{"formula": "Sc₂AsSe", "sg": "Pmmn", "xc": "hybrid DFT (HSE06)", "K0 [GPa]": 89}
{"formula": "Cd₇BeS₇Se", "sg": "R3m", "xc": "SevenNet-l3i5 (machine-learned potential)", "K0 [GPa]": 53}
{"formula": "Sc₂PBi", "sg": "P6₃/mmc", "xc": "DFT (LDA)", "K0 [GPa]": 87}
{"formula": "MgScS2", "sg": "R-3m", "xc": "PET-OMAD-S (machine-learned potential)", "K0 [GPa]": 88}
{"formula": "Ta3V2CN4", "sg": "P3m1", "xc": "DFT-PBEsol", "K0 [GPa]": 339}
{"formula": "Mn₃Co₂IrSi₆", "sg": "C2/m", "xc": "DFT (r2SCAN)", "K0 [GPa]": 256}
{"formula": "Sc₄PtNi₂Al", "sg": "R3̄m", "xc": "DFT-PBEsol", "K0 [GPa]": 113}
{"formula": "MgTiBr₆", "sg": "R3̄", "xc": "DFT-PBEsol", "K0 [GPa]": 25}
{"formula": "Ti₂PtAl₃", "sg": "Cmmm", "xc": "PET-OMat-S (machine-learned potential)", "K0 [GPa]": 128}
{"formula": "TiVO₄", "sg": "Pmc2₁", "xc": "DFT (r2SCAN)", "K0 [GPa]": 91}
{"formula": "MoMnNi₂", "sg": "I4/mmm", "xc": "DFT-PBEsol", "K0 [GPa]": 237}
{"formula": "CdAlPS", "sg": "R3m", "xc": "DFT-PBEsol", "K0 [GPa]": 74}